First-principles data

## Ga5AlP3As3 (P3m1, No. 156), zinc dopant on a gallium site (site 1 of 5), 1/15 substitution
AM05 results
remark: doubtful: it includes the strain energy of another functional's geometry
substitutional energy: 0.72 eV